1. Ti2Nb5Mo in I4/mmm, (100) surface, 4.6 Å film: SOGGA average DOS within approximately ±0.2 eV of the Fermi level 1.481 states/eV per atom
2. tetragonal CuF₅Rb₂ in No. 123: DFT (LDA) computed maximum gap around the Fermi energy 4.019 eV, computed energy gap between occupied and unoccupied states 0.000 eV
3. lithium niobate-type magnesium titanium trioxide, H substituting for O, 1 in 24: DD-RSH-CAM computed energy gap between occupied and unoccupied states 3.879 eV, M_tot per cell 1 μ_B, maximum atom-resolved spin moment 0.881 μ_B
4. MoSi2-type Al₂Os (0 0 1) surface, 4.1 Å film: WC (remark: doubtful) work function 3.50 eV
5. Ruddlesden-Popper Ba2SnO4 in I4/mmm, (100) surface, 10.4 Å film: DFT-PBEsol ionization potential 4.12 eV
6. orthorhombic AsCSc₃ in No. 63, La substituting for Sc (14-fold site), 8.33% La: hybrid DFT (HSE06) average DOS within approximately ±0.4 eV of the Fermi level 0.572 states/eV per atom
7. cubic F₆FeNb in No. 225, neutral vacancy on the Fe sublattice, 32-atom cell, from the pure elements: r2SCAN+rVV10 (remark: doubtful: the run may have ended in a false, metastable or unconverged electronic or spin state) formation enthalpy -0.63 eV
8. monoclinic FeGaPt₃ (1 0 0) surface in No. 15, 4.4 Å film: r2SCAN+rVV10 magnetization M 0.82 μB/atom
9. rhombohedral AlAs₇Ga₆ in No. 146, neutral vacancy on the As sublattice (site 3 of 3), 42-atom cell: DD-PBE0 maximum atom-resolved spin moment 0.112 μ_B
10. rhombohedral AuNSr₂ (112̄0) surface in No. 166, 7.6 Å film: hybrid DFT (HSE06) computed minimum direct energy gap 0.991 eV
11. NiGeO3 in R-3, (11-20) surface, 9.9 Å film: rigid-ion Morse (force field) surface energy 1.95 J/m^2
12. MoWFe4Pt6 in I4/mmm: DFT-PBEsol heat of formation -0.23 eV per atom
13. tetragonal Ba₂N₄TiZr in No. 99, O substituting for N (next to 1 Zr), 1 in 16: PBE0 (remark: doubtful) computed maximum gap around the Fermi energy 1.799 eV, M_tot per cell 0.250 μ_B, maximum atom-resolved spin moment 0.006 μ_B
14. trigonal CdPb₂STe₂ (112̄0) surface in No. 164, 13.0 Å film: optB86b-vdW (remark: doubtful: the cells may differ in a second way, such as a distortion that only some of them made, so their differences needn't come from the stated change) electron affinity (EA) 4.10 eV
15. orthorhombic BaZn₂ (1 1 0) surface in No. 74, 10.5 Å film: HISS (remark: doubtful: it includes the strain energy of another functional's geometry) surface energy 0.58 J/m^2
16. Cs2BiCl5 in I4mm, neutral Bi vacancy, 32-atom cell: DFT-PBEsol M_tot per cell 0.999 μ_B, maximum atom-resolved spin moment 0.271 μ_B